At the r²SCAN level, gallium-site tin (Sn_Ga) in TlSe-type GaInSe2 (1 out of 8) shows a D(E) averaged from about 0.4 eV below to about 0.4 eV above EF of 0.065 states/eV per atom.